| Compound | Symmetry | Theory | Effective e_33 along the optimum direction [C/m²] | Highest longitudinal piezoelectric charge constant d [pC/N] | max. shear d coefficient [pC/N] | Absolute value of the hydrostatic piezoelectric charge coefficient [pC/N] | Largest longitudinal piezoelectric voltage constant [mV m/N] | Highest thickness coupling coefficient k_t² [%] |
|---|---|---|---|---|---|---|---|---|
| Mg3Hg2Se5 | I-4m2 | r2SCAN+rVV10 and r2SCAN | 0.36 | 8.0 | 14.2 | 0.0 | 75.6 | 1.5 |